DFT results

trigonal MoSe2Te2W [No. 156] was studied in PET-OMat-S (machine-learned potential) (remark: doubtful: it includes the strain energy of another functional's geometry), where its E_form equals -0.34 eV/atom.